Simulation summary

formula; system; theory; remark; energy of the same dissociation (from the separated reactants to its lowest product found, which may be bonded otherwise than in the equation) [eV]
fluorinated rutile TiO2(110), with 5.2 terminal F and 5.2 bridging F per nm²; etch step *TiF2 + HF(g) → *TiF2-F + H (on 1 O) (HF splitting its H-F bond), at a site where one Ti atom starts bonded to O at 1.86, O at 1.90, O at 1.90, O at 2.02, F at 1.97, F at 1.97 Å, 1.15 nm² cell; RPBE//r²SCAN+rVV10; "not checked against measurements; other bonds change too; sensitive to the slab's thickness; the surface is metastable, as it has a lower form"; -1.22
amorphous InGaZnO4 surface bearing 6.9 OH per square nanometre; etch step HF(g) → F (on 1 In) + H (on 1 O) (HF splitting its H-F bond, starting over Zn and O), 1.16 nm² cell; rev-vdW-DF2//r²SCAN+rVV10; "not checked against measurements; one patch of a glass that a learned potential made; other bonds change too; the surface is metastable, as it has a lower form"; -0.89